First-principles data

Zr₂GeN (101̄1) (space group P6₃/mmc)
functional: DFT (PBEsol)
workfunction: 3.75 eV

Be₂PbSiP₄ (space group I4̄)
functional: hybrid DFT (HSE06)
computed smallest valence-to-conduction band separation at the same k-point: 1.39 eV
computed band gap including spin-orbit coupling: 0.57 eV

Cd₂SnGeAs₄ (space group I4̄)
functional: HSE06 with spin-orbit coupling
computed energy band gap: 0.33 eV

Sb₂Se₂S (space group Pnma)
functional: r2SCAN+rVV10
remark: no self-trapped carrier was found
stabilisation energy of the self-trapped hole relative to the delocalised hole: 0.00 eV

Cu2ZnSiTeS3 (space group P1)
functional: the study of doping limits (r2SCAN+rVV10, against HSE06's band edges)
p-type pinning level E_pin − E_VBM: 0.33 eV
n-type Fermi-level pinning position below the conduction band edge: 1.32 eV
lower of the n-type and p-type doping limits: 0.33 eV

hexagonal PuAl₃
functional: r2SCAN, from the Fermi surface
directionally averaged Drude plasma energy: 1.36 eV

Ag₂InTe₃ (space group Cc)
functional: r2SCAN+rVV10
remark: with most of the surface rearranged
elongation of the equilibrium crystal habit: 1.05
flatness of the crystal's equilibrium form: 1.02
Wulff-averaged surface energy: 0.40 J/m^2
formation energy of a 5 nm nanoparticle: -0.081 eV atom⁻¹
sphericity of the equilibrium crystal shape: 0.96

YCu₄Ga (space group Cmmm)
functional: DFT (r2SCAN)
rigidity modulus: 53 GPa
modulus of elasticity: 140 GPa

tetragonal Ba₂MgSi₂O₇
functional: r2SCAN+rVV10, without spin-orbit coupling, averaged at 300 K, over all directions
mean hole effective mass mh*: 9.09 mₑ

Zr₅N₆ (space group C2/m), interstitial Cu
functional: DFT (r2SCAN)
excess volume of the cell with one added Cu atom over the pristine cell: 2.3 Å³
change in the cell's net magnetic moment due to a single copper interstitial: 0.00 μ_B

Al₂GeTe (space group I4̄2d), Cd at the Al position
functional: the study of a defect (r2SCAN, against HSE06's band edges, with one trapped carrier's self-interaction removed)
defect formation energy E_f (EF at midgap, most favorable chemical potentials): 0.65 eV

antiperovskite Co₃ZnN
functional: DFT (r2SCAN)
average volume per atom: 10.3 Å³/atom